Simulation summary

[HSE06 hybrid DFT] SnZnHgTe4 in P-421m: computed bandgap energy = 1.1 eV